ordered YCuSe0.75S0.25Te in Pm by r²SCAN+SOC => harmonic mean of the directional hole effective masses 0.329 m₀
Br6KRe in R-3, -2% isotropic strain within the (0001) plane by OFR2 => density of states N(E) averaged over approximately E_F ± 0.2 eV 0.597 states/eV per atom, spin polarization near E_F 100 %, largest local spin magnetic moment μ_spin 1.647 μ_B
Fe7Ni in Fm-3m by SevenNet-l3i5 (machine-learned potential) (remark: not the ground state) => Hill-averaged shear modulus G_H 38.34 GPa, VRH-averaged elastic modulus E 106.2 GPa, elastic stiffness coefficient c11 164.2 GPa, elastic stiffness coefficient c12 149.0 GPa, elastic stiffness coefficient c44 94.48 GPa, ν_VRH 0.385
Cl6Cs2InNa in Fm-3m by PBEsol+SOC (remark: doubtful) => harmonic mean of the directional hole effective masses 1.595 m₀
Y4BiS3 in I4/mmm by PET-OMat-S (machine-learned potential) => cell volume per atom 24.0 A^3/atom
MgV2O6 in C2/m by PBEsol => E_onset (α = 10 μm⁻¹) 3.087 eV, refractive index n (λ = 589 nm) 2.469, optical constant k at λ = 589 nm 0.000, refractive index n (λ = 193 nm) 1.869
B4CCl6O in R3m, external pressure of 1 GPa by HSE06+BSE => lowest direct exciton binding energy 2.157 eV, first bright exciton energy E_X 3.405 eV, refractive index at 589 nm including excitonic effects 1.889
IrTa in Pm-3m by PBEsol (remark: doubtful: the cell is unstable against strain in DFT) => elastic stiffness coefficient c11 128.8 GPa, elastic stiffness coefficient c12 361.3 GPa, elastic stiffness coefficient c44 73.40 GPa
ordered BaSrSn0.5Ge0.5S4 in Pm by PBEsol (remark: doubtful: two programs disagree under PBEsol) => electron band mass 0.51 m₀
Co2Ni3Pt2 in Cmmm by r²SCAN => net magnetic moment μ 1.01 μB/atom
BiLi7O6 in R3 by r²SCAN => crystal density 4.306 g/cm^3, mean NN distance 1.926 Å, unit-cell parameter a 5.598 Å, c 15.07 Å, mean bond length between the Bi site and its 6 nearest neighbours 2.123 Å
NiTe5 in Cmmm by LDA (remark: doubtful) => density of states N(E) averaged over approximately E_F ± 0.2 eV 0.637 states/eV per atom